1. aqueous [Hf(OH)6]²⁻, octahedral, singlet: B3LYP-D4/C-PCM with 12 explicit outer waters (remark: a structure keeps a stray imaginary mode) mean bond length ⟨Hf–OH⟩ 2.122 Å, average hydrogen-bond number ⟨NHB⟩ (donor: solute, acceptor: outer waters) 4.7, mean number of H-bonds accepted by the solute from the outer waters 11